DFT results

| crystal | space group | case | theory | remark | result |
|---|---|---|---|---|---|
| NbTiSr2O6 | P4/mmm, no. 123 | - | DFT (r2SCAN) | doubtful: it includes the strain energy of another functional's geometry | enthalpy of formation -3.34 eV per atom |
| MoWTaP3 | Amm2, no. 38 | +2.4% uniaxial strain along [100] | DFT (PBE) | - | cell volume per atom 15.2 Å3/atom |
| Br2Cl3F3 | Cm | - | DFT-LDA | doubtful: it relaxed to a cell whose proportions differ from the given one's by over 8% | m_h* (harmonic average over directions) 2.419 mₑ |
| GaInTl2Se4 | I-42m, no. 121 | - | DFT-LDA | - | cell volume per atom 25.5 Å3/atom |
| Mg10GeBi | C2, no. 5 | - | DFT (r2SCAN) | - | N(E) within ~0.4 eV of E_F 0.417 states/eV per atom |
| InCuO2 | P4mm, no. 99 | - | DFT (PBE) | - | enthalpy of formation -0.68 eV per atom |
| GaInSb2 | P3m1, no. 156 | +4.5% shear strain between [11-20] and [1-100] | DFT (r2SCAN) | - | E_strain 5.130 meV atom⁻¹; shear component of the stress tensor 1.174 GPa |
| In2NTe | R-3m, no. 166 | - | DFT (r2SCAN) | - | N(E) within ~0.2 eV of E_F 0.361 states/eV per atom; mean carrier speed at the Fermi energy 7.423 10⁵ m/s |
| AlBN2 | Pmma, no. 51 | - | DFT (r2SCAN) | - | computed bandgap energy 2.73 eV |
| InAl3P4 | P-43m, no. 215 | - | DFT (PBE) | - | enthalpy of formation -0.53 eV per atom |
| TiHfO4 | P21/m, no. 11 | +3.6% uniaxial strain along [010] | DFT (PBEsol) | - | cell volume per atom 10.7 Å3/atom |
| HgCsSb | P63/mmc, no. 194 | - | DFT (PBEsol) | - | lowest optical-branch frequency at the BZ center (negative for an imaginary mode) 26.25 cm-1 |
| CuNi | C2/m, no. 12 | - | EAM (force field) | - | cell volume per atom 11.5 Å3/atom |
| AuInO | Cmme, no. 67 | - | DFT-LDA | - | cell volume per atom 18.9 Å3/atom |
| HfW2N3 | P2/m | on the lattice of HfNb2N3 | DFT (r2SCAN) | - | N(E) within ~0.4 eV of E_F 0.444 states/eV per atom |
| CrVP8 | C2, no. 5 | - | DFT (PBE) | doubtful: it includes the strain energy of another functional's geometry | enthalpy of formation -0.34 eV per atom |